1. half-Heusler YNiBi [F-43m], under biaxial strain of +1% in the (001) plane: DFT-PBEsol (remark: without LO-TO splitting) maximum zone-center phonon frequency (no LO-TO splitting) 183 cm-1
2. Cu2MnCl4 [I-4]: DFT-PBEsol (remark: without LO-TO splitting) maximum zone-center phonon frequency (no LO-TO splitting) 301 cm-1
3. zinc metasilicate [R32], -1.5% biaxial (0001) strain at constant perpendicular cell length: DFT-PBEsol (remark: without LO-TO splitting) maximum zone-center phonon frequency (no LO-TO splitting) 825 cm-1
4. V2PdPtGe2 [Pmc21]: MACE-MPA-0 (machine-learned potential) (remark: not the ground state; without LO-TO splitting) maximum zone-center phonon frequency (no LO-TO splitting) 243 cm-1
5. MoP2 [Pa-3]: MACE-MPA-0 (machine-learned potential) (remark: without LO-TO splitting) maximum zone-center phonon frequency (no LO-TO splitting) 315 cm-1
6. LaAsO3 [R3m]: DFT-PBEsol (remark: without LO-TO splitting) maximum zone-center phonon frequency (no LO-TO splitting) 724 cm-1
7. Ag2HgSiSeTe3 [Cm]: DFT-PBEsol (remark: without LO-TO splitting) maximum zone-center phonon frequency (no LO-TO splitting) 381 cm-1
8. LaAg3AuSi2 [Amm2]: SevenNet-l3i5 (machine-learned potential) (remark: without LO-TO splitting) maximum zone-center phonon frequency (no LO-TO splitting) 365 cm-1
9. MoAu3Ni [C2/c]: EAM (force field) (remark: without LO-TO splitting) maximum zone-center phonon frequency (no LO-TO splitting) 163 cm-1
10. As2SeS2O2 [C2/c]: MACE-MPA-0+D3(BJ) (machine-learned potential) (remark: without LO-TO splitting) maximum zone-center phonon frequency (no LO-TO splitting) 848 cm-1
11. Li2HgSiS2Se2 [Fmm2]: r²SCAN+D3(BJ) (remark: without LO-TO splitting) maximum zone-center phonon frequency (no LO-TO splitting) 501 cm-1
12. Sc3Te4 [I-43d]: MACE-MPA-0 (machine-learned potential) (remark: without LO-TO splitting) maximum zone-center phonon frequency (no LO-TO splitting) 175 cm-1
13. TlVN2 [Fd-3m]: hybrid DFT (HSE06) (remark: without LO-TO splitting) maximum zone-center phonon frequency (no LO-TO splitting) 1125 cm-1
14. Ta2VPd12 [I4/m]: SevenNet-0 (machine-learned potential) (remark: without LO-TO splitting) maximum zone-center phonon frequency (no LO-TO splitting) 190 cm-1
15. TaAg5Zn4 [P4/mmm]: MACE-MPA-0 (machine-learned potential) (remark: without LO-TO splitting) maximum zone-center phonon frequency (no LO-TO splitting) 149 cm-1
16. BaCuPTe4 [I-4]: DFT-PBEsol (remark: without LO-TO splitting) maximum zone-center phonon frequency (no LO-TO splitting) 323 cm-1
17. BaCdGeS4 [P21/m]: PET-OMAD-S (machine-learned potential) (remark: without LO-TO splitting) maximum zone-center phonon frequency (no LO-TO splitting) 410 cm-1
18. YPo [P6_3/mmc]: DFT (r2SCAN) (remark: without LO-TO splitting) maximum zone-center phonon frequency (no LO-TO splitting) 149 cm-1
19. Ag5Ge [R32]: MACE-MPA-0 (machine-learned potential) (remark: without LO-TO splitting) maximum zone-center phonon frequency (no LO-TO splitting) 145 cm-1
20. GaBN2 [R3m]: optB88-vdW (remark: without LO-TO splitting) maximum zone-center phonon frequency (no LO-TO splitting) 1058 cm-1
21. Cu2GeS2Te [Imm2]: PET-OMAD-S (machine-learned potential) (remark: without LO-TO splitting) maximum zone-center phonon frequency (no LO-TO splitting) 355 cm-1
22. MgIrLi2 [F-43m]: DFT (LDA) (remark: without LO-TO splitting) maximum zone-center phonon frequency (no LO-TO splitting) 435 cm-1
23. Co2FeB2 [P4/mbm]: SevenNet-0 (machine-learned potential) (remark: without LO-TO splitting) maximum zone-center phonon frequency (no LO-TO splitting) 722 cm-1
24. K2InScI6 [R3]: PET-OMAD-S (machine-learned potential) (remark: without LO-TO splitting) maximum zone-center phonon frequency (no LO-TO splitting) 185 cm-1